| crystal | space group | case | theory | remark | result |
|---|---|---|---|---|---|
| zinc-blende InAs | F-43m | V on In's site, neutral, 2 unpaired electrons, 1e20 defects/cm³ | r2SCAN + T-matrix and Boltzmann transport | this method missed its lab check; leaves out scattering by the defect's spin or reorientation; the host's gap nearly or wholly closes in this functional | κ$_L$ (300 K, boundary MFP 20 nm) 2.91 W m-1 K-1; κ$_L$ (300 K, boundary MFP 100 nm) 6.07 W m-1 K-1; κ$_L$ (300 K, boundary MFP 1000 nm) 12.0 W m-1 K-1 |
| indium gallium zinc oxide | R3m, no. 160 | Mn substitutional on Ga, ordered model, neutral, 4 unpaired electrons, averaged over directions | r2SCAN + T-matrix and Boltzmann transport | this method missed its lab check; leaves out scattering by the defect's spin or reorientation; the real, disordered material conducts heat much less well | lattice thermal conductivity at 300 K for a defect concentration of 1 × 10¹⁷ cm⁻³ 24.0 W m-1 K-1; κ$_{lat}$(300 K) at a defect concentration of 1×10¹⁸ cm⁻³ 24.0 W m-1 K-1; 300 K lattice thermal conductivity at a defect density of 1E19 cm-3 23.9 W m-1 K-1; phononic thermal conductivity at 300 K with 1 × 10²⁰ defects per cubic centimeter 23.3 W m-1 K-1; phononic thermal conductivity at 300 K with 1 × 10²¹ defects per cubic centimetre 20.0 W m-1 K-1 |
| rutile germanium dioxide | - | H interstitial, charge +1, no free-carrier scattering, 1e20 defects/cm³, averaged over directions | PBEsol (partly with r2SCAN force constants) + T-matrix and Boltzmann transport | the same calculation in r2SCAN missed its lab check on dopants that give free carriers; the defect's scattering is probably a little low | κ$_L$ (300 K, boundary MFP 20 nm) 13.0 W m-1 K-1; κ$_L$ (300 K, boundary MFP 100 nm) 23.0 W m-1 K-1; κ$_L$ (300 K, boundary MFP 1000 nm) 34.2 W m-1 K-1 |
| hexagonal gallium nitride | - | Na substitutional on Ga, charge +1, 3 unpaired electrons, no free-carrier scattering, averaged over directions | HSE06 (partly with r2SCAN force constants) + T-matrix and Boltzmann transport | the same calculation in r2SCAN missed its lab check on dopants that give free carriers; the defect's scattering is probably a little low; leaves out scattering by the defect's spin or reorientation; the change in the bonds probably reaches beyond the atoms calculated; from a small supercell, whose images affect the defect strongly | lattice thermal conductivity at 300 K for a defect concentration of 1 × 10¹⁷ cm⁻³ 238 W m-1 K-1; κ$_{lat}$(300 K) at a defect concentration of 1×10¹⁸ cm⁻³ 232 W m-1 K-1; 300 K lattice thermal conductivity at a defect density of 1E19 cm-3 188 W m-1 K-1; phononic thermal conductivity at 300 K with 1 × 10²⁰ defects per cubic centimeter 84.6 W m-1 K-1 |
| β-gallium oxide | C2/m, no. 12 | N interstitial, neutral, 1 unpaired electron, averaged over directions | PBEsol (partly with r2SCAN force constants) + T-matrix and Boltzmann transport | the same calculation in r2SCAN missed its lab check; leaves out scattering by the defect's spin or reorientation | lattice thermal conductivity at 300 K for a defect concentration of 1 × 10¹⁷ cm⁻³ 17.0 W m-1 K-1; κ$_{lat}$(300 K) at a defect concentration of 1×10¹⁸ cm⁻³ 16.9 W m-1 K-1; 300 K lattice thermal conductivity at a defect density of 1E19 cm-3 16.7 W m-1 K-1; phononic thermal conductivity at 300 K with 1 × 10²⁰ defects per cubic centimeter 15.1 W m-1 K-1; phononic thermal conductivity at 300 K with 1 × 10²¹ defects per cubic centimetre 9.65 W m-1 K-1 |
| 4H-silicon carbide | - | Ir substitutional on C, 4H polytype, quasi-cubic (k) C site, charge -1, Ir relaxed off the site, no free-carrier scattering, 1e20 defects/cm³, averaged over directions | HSE06 (partly with r2SCAN force constants) + T-matrix and Boltzmann transport | the same calculation in r2SCAN missed its lab check on dopants that give free carriers; the defect's scattering is probably a little low; from a small supercell, whose images affect the defect strongly | κ$_L$ (300 K, boundary MFP 20 nm) 23.5 W m-1 K-1; κ$_L$ (300 K, boundary MFP 100 nm) 45.3 W m-1 K-1; κ$_L$ (300 K, boundary MFP 1000 nm) 65.2 W m-1 K-1 |
| zinc-blende AlP | F-43m | interstitial Ni, neutral, 1e20 defects/cm³ | HSE06 (partly with r2SCAN force constants) + T-matrix and Boltzmann transport | the same calculation in r2SCAN missed its lab check; rough, as an atom is too loosely held to be harmonic | κ$_L$ (300 K, boundary MFP 20 nm) 12.3 W m-1 K-1; κ$_L$ (300 K, boundary MFP 100 nm) 27.1 W m-1 K-1; κ$_L$ (300 K, boundary MFP 1000 nm) 47.7 W m-1 K-1 |
| hexagonal indium nitride | - | B substitutional on In, charge +1, 1 unpaired electron, B relaxed off the site, no free-carrier scattering, 1e20 defects/cm³, averaged over directions | PBEsol (partly with r2SCAN force constants) + T-matrix and Boltzmann transport | the same calculation in r2SCAN missed its lab check on dopants that give free carriers; the defect's scattering is probably a little low; leaves out scattering by the defect's spin or reorientation; from a small supercell, whose images affect the defect strongly; the host's gap nearly or wholly closes in this functional; sensitive to a small gap between the defect's levels | LTC at 300 K with the defect modelled solely by changes in interatomic force constants 42.3 W m-1 K-1 |